First-principles data

compound  theory  remark  log10 of the forward rate coefficient in s⁻¹ per surface site at 200 °C, for unit coverages of the reactants  log10 of the forward rate coefficient in s⁻¹ per surface site at 300 °C, for unit coverages of the reactants  log10 of the forward rate coefficient in s⁻¹ per surface site at 400 °C, for unit coverages of the reactants  log10 of the reverse reaction rate per site in s⁻¹ at unit coverages and 300 °C
reaction of adsorbed cyclo[CCH2CHCHCCHCHCH] with adsorbed O to adsorbed cyclo[CCHCHCHCCHCHCH] and OH on Rh(100)  harmonic transition-state theory on rev-vdW-DF2  this method missed its lab check on barriers  4.1  5.7  6.8  4.3